Simulation summary

When a Zn atom (neighbours O at 1.92, 1.98 and 2.02 Å; H at 1.72 Å; nearest metal Ga at 2.96 Å; 1.72 Å from the defect) at an O vacancy holding one H (charge 0; as H on metal; the missing O was bonded to 1 Ga and 3 Zn; nearest metals Ga at 1.7 Å, Zn at 2.0 Å, Zn at 2.0 Å, Zn at 2.2 Å and Zn at 3.1 Å) in amorphous Ga-Zn-O with Ga:Zn = 1:5 is calculated with HSE06 on r2SCAN geometries (remark: a learned potential made the glass; this form is never the stable one in HSE06), the integrated s spin density within the atom's PAW sphere is 0.002 electrons, the p-orbital spin population in the atom's PAW sphere is 0.005 electrons and the l = 2 spin population in the atom's PAW augmentation sphere is 0.003 electrons.
When an O atom (neighbours Ga at 1.85 Å (which has 3 O), Zn at 1.94 Å (4 O), In at 2.19 Å (6 O), Zn at 2.34 Å (4 O); 2.92 Å from the defect) at an O vacancy (charge +1; the missing O was bonded to 2 Ga and 1 Zn; nearest metals Ga at 1.8 Å, Ga at 2.0 Å, Zn at 2.5 Å, Zn at 3.1 Å and In at 3.3 Å) in a-InGaZnO4 obtained at a quenching rate of 270 K ps⁻¹ is calculated with LAK on r2SCAN geometries (remark: a learned potential made the glass; this form is never the stable one in HSE06), the integrated s spin density within the atom's PAW sphere is 0.003 electrons and the p-orbital spin population in the atom's PAW sphere is 0.041 electrons.
When a Ga atom (neighbours O at 1.85, 1.88, 1.88 and 1.94 Å; nearest metal Ga at 2.89 Å; 2.43 Å from the defect) at interstitial H (charge 0; as H on metal; nearest metals Zn at 1.8 Å, Ga at 2.4 Å, Ga at 2.6 Å, Ga at 3.1 Å and Ga at 3.3 Å) in amorphous 1:3:2 indium-gallium-zinc oxide is calculated with r2SCAN meta-GGA (remark: a learned potential made the glass; this form is never the stable one in HSE06), the integrated s spin density within the atom's PAW sphere is -0.002 electrons, the p-orbital spin population in the atom's PAW sphere is -0.001 electrons and the l = 2 spin population in the atom's PAW augmentation sphere is 0.003 electrons.
When an O atom (neighbours Ga at 1.89 Å (which has 4 O), Ga at 1.91 Å (4 O), Zn at 1.99 Å (3 O), Zn at 2.18 Å (4 O); 3.34 Å from the defect) at an O vacancy (charge +1; the missing O was bonded to 2 Ga and 1 Zn; nearest metals Zn at 1.9 Å, Ga at 2.1 Å, Ga at 2.3 Å, Ga at 3.2 Å and Zn at 3.2 Å) in amorphous Ga-Zn-O with Ga:Zn = 1:1 is calculated with LAK on r2SCAN geometries (remark: a learned potential made the glass; it may ionize in a larger cell; this form is never the stable one in HSE06), the integrated s spin density within the atom's PAW sphere is 0.009 electrons and the p-orbital spin population in the atom's PAW sphere is 0.035 electrons.
When a Zn atom (neighbours O at 1.91, 1.94 and 1.96 Å; nearest metal Zn at 2.97 Å; 2.37 Å from the defect) at an O vacancy (charge +1; the missing O was bonded to 4 Zn; nearest metals Zn at 1.9 Å, Zn at 2.1 Å, Zn at 2.3 Å, Zn at 2.4 Å and Zn at 3.4 Å) in amorphous In-Zn-O with In:Zn = 1:3 is calculated with LAK on r2SCAN geometries (remark: a learned potential made the glass; the structure isn't a minimum in HSE06; it may ionize in a larger cell; this form is never the stable one in HSE06), the integrated s spin density within the atom's PAW sphere is 0.003 electrons, the p-orbital spin population in the atom's PAW sphere is 0.005 electrons and the l = 2 spin population in the atom's PAW augmentation sphere is 0.009 electrons.
We ran HSE06 on r2SCAN geometries on an In atom (neighbours O at 2.08, 2.11, 2.12, 2.23 and 2.23 Å; nearest metal Zn at 2.92 Å; 4.81 Å from the defect) at an O vacancy (charge +1; the missing O was bonded to 2 In, 1 Ga and 1 Zn; nearest metals Ga at 1.8 Å, In at 2.0 Å, Zn at 2.4 Å, In at 2.7 Å and In at 3.6 Å) in amorphous 5:1:6 indium-gallium-zinc oxide (remark: a learned potential made the glass; this form is never the stable one in HSE06) and found that its integrated s spin density within the atom's PAW sphere is 0.002 electrons, its p-orbital spin population in the atom's PAW sphere is 0.002 electrons and its l = 2 spin population in the atom's PAW augmentation sphere is 0.001 electrons.
We ran LAK on r2SCAN geometries on an O atom (neighbours Ga at 1.79 Å (which has 3 O), Zn at 1.94 Å (4 O), Zn at 1.96 Å (4 O); 3.23 Å from the defect) at an O vacancy (charge +1; the missing O was bonded to 1 Ga and 2 Zn; nearest metals Zn at 1.7 Å, Ga at 1.9 Å, Zn at 2.5 Å, Zn at 3.4 Å and Zn at 3.4 Å) in amorphous Ga-Zn-O with Ga:Zn = 1:2 (remark: a learned potential made the glass; this form is never the stable one in HSE06) and found that its integrated s spin density within the atom's PAW sphere is 0.003 electrons and its p-orbital spin population in the atom's PAW sphere is 0.060 electrons.
We ran r2SCAN meta-GGA on an O atom (neighbours Ga at 1.86 Å (which has 4 O), In at 2.08 Å (3 O), In at 2.10 Å (4 O); 3.23 Å from the defect) at an O vacancy holding one H (charge 0; as H on metal; the missing O was bonded to 3 In; nearest metals In at 2.1 Å, In at 2.1 Å, In at 3.1 Å, In at 3.7 Å and Ga at 3.7 Å) in amorphous 10:1:1 indium-gallium-zinc oxide (remark: a learned potential made the glass; it may ionize in a larger cell; this form is never the stable one in HSE06) and found that its integrated s spin density within the atom's PAW sphere is 0.008 electrons and its p-orbital spin population in the atom's PAW sphere is 0.032 electrons.